First-principles data

Q: What does HSE06 give for Cd<sub>4</sub>SSe<sub>2</sub>Te (I-42m, No. 121)?
A: The average volume per atom is 30 Å3/atom.